DFT results

(110)-oriented zinc-blende cadmium telluride surface, 11.7 Å thick by MACE-MPA-0+D3(BJ) (machine-learned potential) → specific surface energy 0.3 J/m^2
(11-20)-oriented TiNbC$_{2}$ surface (R-3m, no. 166), 4.6 Å thick by GGA-PBEsol → specific surface energy 3.8 J/m^2
(001)-oriented scheelite-type AgO$_{4}$I surface, 8.8 Å thick by r²SCAN → specific surface energy 0.3 J/m^2
NbSiC2 (R3m), (11-20) surface, 8.0 Å film by PET-OMAD-S (machine-learned potential) → specific surface energy 2.0 J/m^2